nitrogen substituting for oxygen in amorphous indium zinc oxide with In:Zn = 1:2, at an O site originally bonded to Zn at 1.93 Å, Zn at 2.07 Å, Zn at 2.07 Å, Zn at 2.15 Å, Zn at 2.16 Å
functional: HSE06 (relaxed in HSE06)
remark: a learned potential made the glass; not checked against measurements, and a related check on crystals missed; one site in one model
reaction energy of filling the O vacancy (negative if favourable) (from ½N2, charge 0 when empty and -1 when filled, Fermi level at the conduction band minimum): 0.31 eV
reaction energy of filling the O vacancy (negative if favourable) (from ½N2, charge +2 when empty and -1 when filled, Fermi level at the conduction band minimum): 1.69 eV

Ag 6-mer on clean Ge(100) reconstructed p(2×2) with buckled dimers, most stable configuration found, no reaction with the surface
functional: HSE06+D3(BJ)//r2SCAN+rVV10
remark: the same calculation in r2SCAN+rVV10 missed its lab check; may include a change of the surface itself; the program warned about an electronic state
binding energy per atom against isolated adatoms (positive if bound): 0.43 eV

amorphous HfO₂ surface with an OH density of 6.7 nm⁻², reaction AsH3 → AsH2* + H* (with the H going to the surface's O), A = 1.19 nm² per cell
functional: r2SCAN+rVV10
remark: one patch of a glass that a learned potential made; other bonds change too
H-O distance at the transition state (a bond that the reaction forms): 1.27 Å
As-Hf distance at the transition state (a bond that the reaction forms): 2.94 Å
As-H distance at the transition state (a bond that the reaction breaks): 1.80 Å
lower bound on the transition state's imaginary frequency: 836 cm-1
zero-point correction to the transition-state energy (relative to the separated reactants): -0.02 eV

Mo(100) slab, initially bare, with N surface coverage of 2.5 atoms per square nanometre, surface area of 0.79 nm² per cell
functional: r2SCAN+rVV10
remark: r2SCAN+rVV10's magnetism here may be an artefact; this method missed its lab check on level shifts
work function: 3.82 eV
change in work function from the unmodified surface: -0.33 eV

ligand-exchange pathway from TiCl₄ + SiH(CH₃)₃ to TiHCl₃ + SiCl(CH₃)₃ in the gas phase
functional: ωB97M-V//ωB97X-D3(BJ)
Eckart tunneling factor at the highest transition state (100 °C): 1
Eckart tunneling factor at the highest transition state (200 °C): 1
Eckart tunneling factor at the highest transition state (300 °C): 1
Eckart tunneling factor at the highest transition state (400 °C): 1

In-Ga-Zn oxide (amorphous, 3:1:1 metal atomic ratio), In atom (neighbours O at 2.10, 2.11, 2.19, 2.21, 2.22 and 2.33 Å; nearest metal In at 3.00 Å; 3.0 Å from the defect) at interstitial H (charge 0; as H on metal; nearest metals Zn at 1.7 Å, Zn at 2.0 Å, In at 2.9 Å, In at 3.0 Å and In at 3.2 Å)
functional: HSE06 on r2SCAN geometries
remark: a learned potential made the glass; the structure isn't a minimum in HSE06; this method's Ga and In couplings were 30 to 70% too small in two measured radicals; the isotropic part lacks core polarization; this form is never the stable one in HSE06
isotropic ¹¹⁵In hyperfine coupling: -52.6 MHz
principal ¹¹⁵In hyperfine value (smallest in size): -51.7 MHz
principal ¹¹⁵In hyperfine value (middle in size): -52.3 MHz
principal ¹¹⁵In hyperfine value (largest in size): -53.6 MHz

amorphous InGaZnO₄ generated with a cooling rate of 3 K/ps, O atom (bonded to 2 In and 1 Zn; 3.73 Å from the defect) at interstitial H (charge -1; as a hydroxyl; nearest metals Zn at 2.3 Å, Zn at 2.6 Å, Zn at 2.6 Å, In at 2.7 Å and Zn at 2.9 Å)
functional: LAK on r2SCAN geometries
remark: such values missed their lab check; a learned potential made the glass; metals trap two of the electrons, and in HSE06 such forms are almost never as stable as charge +1; includes a lasting rearrangement of the glass
quadrupole coupling C_Q of ¹⁷O: 4.36 MHz

SiO₂/Si(001) system with nitrogen incorporation, Si atom (bonded to 1 O at 1.68 Å and 2 Si at 2.40 Å; 2.5 Å from the defect's centre; 1.3 Å into the Si from the interface) at a regular Si-Si bond with added F (charge -1; 1.2 Å into the Si from the interface) in a stack
functional: PBEsol ΔSCF on HSE06 geometries
remark: atoms' shifts narrowly missed their lab check; one small model of the interface; atoms move off their sites; the frozen core made Si's shifts 12% too large in test molecules
core-level Si 2p binding-energy shift (relative to the mean line inside the Si without the defect): 0.01 eV
initial-state part of the Si 2p shift (relative to the mean line inside the Si without the defect): -0.14 eV
final-state (screening) part of the Si 2p shift (relative to the mean line inside the Si without the defect): 0.15 eV

B-tantalum(V) oxide [C2/c], tungsten interstitial
functional: r2SCAN with HSE06 band edges
remark: a lower state may be missing; a further charge may be stable
highest stable charge: 6 e
lowest stable charge: 0.00 e

CH₂CO adspecies on the Si-terminated (011) surface of IrSi (cell axes b < a < c)
functional: optB88-vdW//rev-vdW-DF2
remark: the same calculation in rev-vdW-DF2 missed its lab check on binding energies
harmonic free energy of adsorption at 10 Pa (200 °C): -0.50 eV
harmonic free energy of adsorption at 10 Pa (300 °C): -0.21 eV
harmonic free energy of adsorption at 10 Pa (400 °C): 0.07 eV

Al3Sc [Pm-3m], free-standing 0.78 nm diameter [111] nanowire, 20 atoms per repeat, as Al15Sc5
functional: RPBE on rescaled r2SCAN geometries
remark: not checked against measurements; run without spin, though it may be magnetic
excess energy over the bulk crystal (0 K): 0.796 eV/atom
excess energy per nominal surface area (0 K): 1.43 J/m²

TMS-functionalized α-cristobalite SiO₂(101) with 2.4 O-TMS and 2.4 OH per nm², F atom (in C2HF3O2; bonded to C; one of 3 alike) of reacted CF3COOH (turned into C3H4F3O2 (with CH3 from the slab, on Si)), surface concentration Γ = 0.61 nm⁻²
functional: HSE06 ΔSCF on r2SCAN+rVV10 geometries
remark: not checked against measurements; one of several forms of this termination; other products may be lower
core-level F 1s binding-energy shift (relative to F bonded to C in gaseous CF3COOH): -1.59 eV

HCN* dissociation to CN* + H* at the (110) surface of tungsten
functional: harmonic transition-state theory on r2SCAN+rVV10//rev-vdW-DF2
remark: the same calculation in rev-vdW-DF2 missed its lab check on barriers
log10 of the forward rate constant in s⁻¹ (200 °C): 1.5
log10 of the forward rate constant in s⁻¹ (300 °C): 3.6
log10 of the forward rate constant in s⁻¹ (400 °C): 5.1
log10 of the backward rate constant in s⁻¹ (300 °C, per site at unit coverages): 1.3
log10 of the reaction probability per collision from the gas (300 °C): 0.0

butanal adsorbed on Si(100)-(2×1), with one H on each dimer atom, coverage 0.85 per nm², reacted: C4H9O (with H from the surface, on Si)
functional: HSE06-D3//r2SCAN+rVV10
remark: not checked against measurements; other products may be lower
reactive adsorption energy from the gas (negative if exothermic): -1.96 eV

In-Ga-Zn oxide (amorphous, 2:2:1 metal atomic ratio), O atom (neighbours Ga at 1.88 Å (which has 5 O), In at 2.09 Å (5 O), In at 2.23 Å (6 O)), quenched structure 1, no defects
functional: r2SCAN ΔSCF
remark: not checked against measurements; a learned potential made the glass
core-level O 1s binding-energy shift (relative to its element's mean in the defect-free film): -0.43 eV

electron-impact dissociative attachment of CrOF₄ gas forming CrF₄ and O⁻
functional: B2GP-PLYP-D3(BJ)//ωB97X-D3(BJ)
remark: not checked against measurements; the double hybrid and the other functionals disagree
thermochemical threshold energy at 0 K: 1.90 eV

hydrolytic cleavage in water of the germanium–hydrogen bond of germanium modeled as a GeH(GeH₃)F–H cluster, extra explicit H2O: 3, medium: pure water, mechanism: associative
functional: ωB97M-V/C-PCM//B3LYP-D4
remark: this method missed its lab check
Gibbs energy of the reactant complex relative to the separated reactants (25 °C): 19.1 kJ/mol
Gibbs energy of the intermediate relative to the separated reactants (adduct, 25 °C): 14.7 kJ/mol
Gibbs energy of the second transition state relative to the separated reactants (Ge-H breaks and 4 H transfers, 25 °C): 150.0 kJ/mol
Gibbs energy of the product complex relative to the separated reactants (25 °C): 3.2 kJ/mol

sinoite (disilicon dinitride oxide), silicon monovacancy, total spin moment of 1 μB in the -3 charge state and 0 μB in the -4 charge state
functional: DD-r2SCAN
remark: an unsure charge correction
mass-weighted displacement ΔQ between the charge states (-3/-4): 1.59 amu^½ Å
largest displacement of an atom between the charge states (-3/-4): 0.20 Å

bare Ru(0001), reaction SiH(NMe2)3 → Si(NMe2)3* + H* (SiH(NMe2)3 = tris(dimethylamino)silane) at a full inhibitor layer of aniline (bound by aniline → C6H6N* + ½ H2; 1.9 per nm²), 1.57 nm² cell
functional: r2SCAN+rVV10
remark: not checked against measurements
reaction energy (from the separated reactants to the adsorbed products): -1.14 eV

an N vacancy in a stack of amorphous Ta2O5 between TiN(001) electrodes with 5.2 more O per nm², 4.3 Å inside the electrode from interface 1, at a site bonded to 6 Ti, 8.6×10¹³ per cm²
functional: LAK
remark: one site in one model; not checked against measurements
formation energy at the electrode's Fermi level (against N2 molecules): 2.97 eV

theta-aluminium oxide, oxygen monovacancy, charge +1, spin 1/2, on the O site with 3 Al at a mean 1.83 Å, about Cs symmetry, nucleus: Al with 3 O at 1.74 to 1.77 Å, with the most spin
functional: r2SCAN on HSE06 geometries
remark: this charge is never the stable one
quadrupole coupling eQVzz/h of ²⁷Al: 9.75 MHz
net spin on the atom (in its Voronoi cell): 0.421 electrons

F on O's site in a stack of amorphous Al₂O₃ between TaN(001) electrodes, 2.0 Å from the outermost atomic plane of the electrode at interface 1, coordinated by 2 Al and 1 Ta, 8.0×10¹³ cm⁻²
functional: DFT-r2SCAN
remark: one site in one model; not checked against measurements
formation energy at the electrode's Fermi level (against F2 molecules and O2 molecules): 0.80 eV

dual cation-doped m-ZrO₂ (P21/c) with Al on 6.25% and Gd on 6.25% of cation sites and charge-compensating vacancies on 3.12% of O sites, stress-free, Zr₂₈Al₂Gd₂O₆₂ SQS supercell, one configuration
functional: DFT-r2SCAN
remark: not checked against measurements; 4f levels left out
calculated band gap (counting any defect levels): 3.93 eV

gas-phase dissociative ionization e⁻ + Sn(CH2SiMe3)Cl3 → SnCl3 + CH2SiMe3⁺ (rearranged) + 2 e⁻
functional: r2SCAN-D4//ωB97X-D3(BJ)
remark: not checked against measurements
thermochemical threshold energy at 0 K: 9.26 eV

ScF₃ (100) facet at its site of sixfold coordination, reaction Sc* + 3 F* + 3 SiCl4(g) → Sc vacancy + ScCl3(g) + 3 SiFCl3(g) at a top Sc atom (originally bonded to 6 F), surface area of 1.62 nm² per cell
functional: r2SCAN+rVV10
remark: this method missed its lab check on which materials etch; includes a rearrangement of the surface; the vacancy's form may be peculiar to r2SCAN+rVV10
overall reaction energy per atom removed: 3.34 eV

gas-phase dissociation GaMe(OSiH3) → GaMe + SiH3O
functional: B2GP-PLYP-D3(BJ)//ωB97X-D3(BJ)
remark: not checked against measurements
bond dissociation energy at 0 K: 3.27 eV

monoclinic (P21/c) Hf0.25Zr0.75O2 with uncompensated vacancies on 1.56% of the O sites, stress-free, one quasi-random Zr24Hf8O63 cell
functional: HSE06 on r2SCAN+rVV10 geometries
remark: not checked against measurements
energy relative to the polar Pca21 phase: -57.5 meV per formula unit

two-atom system of uncharged Cd and Re in free space, lowest-energy electronic solution found, vs. two non-interacting atoms
functional: scalar-relativistic Hartree-Fock
remark: not checked against measurements
interaction energy (0.9 Å apart): 435.4 eV
interaction energy (1 Å apart): 271.6 eV

In-Ga-Zn oxide (amorphous, 1:1:2 metal atomic ratio), O atom (neighbours Ga at 1.86 Å (which has 4 O), Zn at 1.91 Å (4 O), In at 2.13 Å (3 O); 3.41 Å from the defect) at an O vacancy (charge 0; the missing O was bonded to 1 In, 1 Ga and 2 Zn; nearest metals In at 1.5 Å, Zn at 2.2 Å, Zn at 2.3 Å, Ga at 2.7 Å and Zn at 3.5 Å)
functional: DFT-r2SCAN
remark: not checked against measurements; a learned potential made the glass; with the core hole its sign may differ
initial-state O 1s binding-energy shift (relative to its element's mean in the defect-free film): -0.32 eV
initial-state O 1s binding-energy shift (relative to the same atom without the defect): -0.68 eV

I atom transfer from adsorbed NbI₃ to the Si-terminated NbSi₂(10-12) surface, leaving NbI₂*
functional: RPBE//rev-vdW-DF2
remark: the surface itself rearranges
activation barrier from the adsorbed reactant: 0.17 eV

3C-SiC [F-43m], vacancy of Si next to interstitial H, 3C polytype, charge 0, spin 3/2, about C3v symmetry, nucleus: Si with 4 C at 1.85 to 1.90 Å, 1.85 Å from the atom with the most spin, mean of 3 alike
functional: DFT-HSE06
remark: a state with opposed spins is lower; not HSE06's ground state; the isotropic part lacks core polarization
principal ²⁹Si hyperfine value (smallest in size): 10.8 MHz
principal ²⁹Si hyperfine value (middle in size): 10.9 MHz
principal ²⁹Si hyperfine value (largest in size): 11.3 MHz

antipolar Pbca-HfO₂ with 3.12% of the host cations replaced by beryllium and 1.56% of the oxygen sites left vacant to compensate, stress-free, Hf₃₁BeO₆₃ SQS supercell, one configuration
functional: r2SCAN+rVV10
remark: not checked against measurements
shortest edge of the pseudocubic cell: 5.006 Å
middle edge of the pseudocubic cell: 5.033 Å
longest edge of the pseudocubic cell: 5.214 Å